Computed values

| Compound | Space group | Method | Result |
|---|---|---|---|
| BiTiGeO₆ | P-31c, no. 163 | r2SCAN | average Bader volume of Bi 15.6 Å³; average Bader volume of Ti 6.8 Å³; average Bader volume of Ge 6.0 Å³; average Bader volume of O 12.7 Å³ |
| C₁₄H₁₂O₁₀Pb₂S₂ | P2₁/c, no. 14 | r²SCAN+rVV10 | average Bader volume of Pb 21.2 Å³; average Bader volume of H 6.2 Å³; average Bader volume of C 10.2 Å³; average Bader volume of O 15.6 Å³; average Bader volume of S 5.0 Å³ |
| In₉Ga₂Sn | P4/mmm, no. 123 | r2SCAN | average Bader volume of In 25.2 Å³; average Bader volume of Ga 22.7 Å³; average Bader volume of Sn 28.6 Å³ |
| La₁₁Pd₄Ga₉ | Cmmm, no. 65 | r2SCAN | average Bader volume of La 23.8 Å³; average Bader volume of Pd 23.8 Å³; average Bader volume of Ga 27.5 Å³ |
| Sr₄CoSbO₈ | Cmmm, no. 65 | r²SCAN+U | average Bader volume of Sr 16.7 Å³; average Bader volume of Co 7.4 Å³; average Bader volume of Sb 8.4 Å³; average Bader volume of O 14.3 Å³ |
| La₃Te₄Br | Pnma, no. 62 | r²SCAN+rVV10 | average Bader volume of La 22.9 Å³; average Bader volume of Te 40.4 Å³; average Bader volume of Br 28.5 Å³ |
| Cs₃Y₃USe₈ | R-3m, no. 166 | r²SCAN+rVV10 | average Bader volume of Cs 37.8 Å³; average Bader volume of Y 15.3 Å³; average Bader volume of U 20.9 Å³; average Bader volume of Se 38.5 Å³ |
| HfNbZn6 | P4/mmm | r2SCAN | average Bader volume of Hf 14.7 Å³; average Bader volume of Nb 15.8 Å³; average Bader volume of Zn 15.5 Å³ |